Calculated properties

HSE06 predicts that the Mg_{C}–O_{C} pair in diamond (C) (charge +2, spin 1, about C3v symmetry, nucleus: Mg with 1 O at 1.77 Å and 11 C at 1.87 to 2.57 Å, part of the defect, 1.87 Å from the atom with the most spin) (remark: the isotropic part lacks core polarization) has a principal ²⁵Mg hyperfine value (smallest in size) of 13.4 MHz, a principal ²⁵Mg hyperfine value (middle in size) of 13.4 MHz and a principal ²⁵Mg hyperfine value (largest in size) of 23.9 MHz. r2SCAN + T-matrix predicts that interstitial Zn in zinc-blende GaAs [F-43m] (charge +1, 1 unpaired electron) (remark: not checked against measurements; the defect's scattering is probably a little low; a charged defect's resonance can depend on the cell's size; leaves out scattering by the defect's spin or reorientation) has a lowest resonant phonon-scattering frequency (sharp or broad, from the scattering phase shifts) of 3.7 THz.